Computed values

* decomposition of surface-bound SiHF3 to surface-bound SiF3 and hydrogen adatom on Ru(0001): harmonic transition-state theory on RPBE//rev-vdW-DF2 (remark: it probably has a faster way to split; no saddle was found on the path) log10 of the backward rate constant in site⁻¹ s⁻¹ at 300 °C and unit coverages 4.7, log10 of the fraction of gas-phase collisions with the surface that lead to reaction at 300 °C -3.7
* the reaction AlHBr2* → AlBr2* + H* on W(110): harmonic transition-state theory on RPBE//rev-vdW-DF2 (remark: a bond is so stretched that an adsorbate may be little more than its pieces) log10 of the backward rate constant in site⁻¹ s⁻¹ at 300 °C and unit coverages 7.5
* reaction CH3CH2CH(a) → CH3CH2C(a) + H(a) on PtSi(011), Si termination, b < a < c axis convention: harmonic transition-state theory on RPBE//rev-vdW-DF2 (remark: the surface itself rearranges) log10 of the backward rate constant in site⁻¹ s⁻¹ at 300 °C and unit coverages 2.8
* loss of one H atom from adsorbed Si3H8 to the surface, forming SiH3SiHSiH3* and H*, on Si-terminated Mo3Si(110): harmonic transition-state theory on r2SCAN+rVV10//rev-vdW-DF2 (remark: the same calculation in rev-vdW-DF2 missed its lab check on barriers; an adsorbate has partly split; it probably has a faster way to split) log10 of the backward rate constant in site⁻¹ s⁻¹ at 300 °C and unit coverages 7.5
* the reaction RuCl3* → RuCl2* + Cl* on Al-terminated RuAl(100): harmonic transition-state theory on optB88-vdW//rev-vdW-DF2 (remark: the same calculation in rev-vdW-DF2 missed its lab check on barriers) log10 of the backward rate constant in site⁻¹ s⁻¹ at 300 °C and unit coverages 6.7
* rearrangement of Ti(NH)Cl3* into Ti(HCl)NCl2* on the N/Ti termination of TiN(100): harmonic transition-state theory on rev-vdW-DF2 (remark: this method missed its lab check on barriers; a bond is so stretched that an adsorbate may be little more than its pieces) log10(k_rev/s⁻¹) at 300 °C 11.7
* the reaction Mo(NH3)Cl* → Mo(NH2)Cl* + H* on Mo/N-terminated β-Mo2N(001): harmonic transition-state theory on r2SCAN+rVV10//rev-vdW-DF2 (remark: the same calculation in rev-vdW-DF2 missed its lab check on barriers; the program warned about an electronic state) log10 of the backward rate constant in site⁻¹ s⁻¹ at 300 °C and unit coverages -2.8
* dissociation of adsorbed HCl into adsorbed Cl and H on Co(0001): harmonic transition-state theory on RPBE//rev-vdW-DF2 (remark: the path may rise further; only an estimate, as no saddle converged) log10 of the backward rate constant in site⁻¹ s⁻¹ at 300 °C and unit coverages -2.1, log10 of the fraction of gas-phase collisions with the surface that lead to reaction at 300 °C -5.9
* the reaction AlFI* → AlI* + F* on Al-terminated Al3Ta(110): harmonic transition-state theory on optB88-vdW//rev-vdW-DF2 (remark: the same calculation in rev-vdW-DF2 missed its lab check on barriers; the surface itself rearranges) log10 of the backward rate constant in site⁻¹ s⁻¹ at 300 °C and unit coverages 12.0
* decomposition of surface-bound SiHBr3 to surface-bound SiBr3 and hydrogen adatom on Mo(110): harmonic transition-state theory on RPBE//rev-vdW-DF2 (remark: it probably has a faster way to split; the saddle is mainly another motion than the bond's breaking; further bonds break past the saddle) log10 of the backward rate constant in site⁻¹ s⁻¹ at 300 °C and unit coverages 2.9, log10 of the fraction of gas-phase collisions with the surface that lead to reaction at 300 °C -6.5
* dissociation of SiH2Br2* into SiHBr2* and H* on Si-terminated hexagonal MoSi2(10-11): harmonic transition-state theory on RPBE//rev-vdW-DF2 (remark: the surface itself rearranges; the saddle is mainly another motion than the bond's breaking; further bonds break past the saddle) log10 of the backward rate constant in site⁻¹ s⁻¹ at 300 °C and unit coverages 5.7
* reaction TiCpCl* → Ti(Cp)* + Cl* on Si-terminated C49-TiSi2(021) (axes a < c < b): harmonic transition-state theory on optB88-vdW//rev-vdW-DF2 (remark: the same calculation in rev-vdW-DF2 missed its lab check on barriers; the saddle has no imaginary mode on a rigid slab; the surface itself rearranges; the barrier may be far too high, as the path may not begin at the reactant's lowest pose) log10 of the backward rate constant in site⁻¹ s⁻¹ at 300 °C and unit coverages 5.8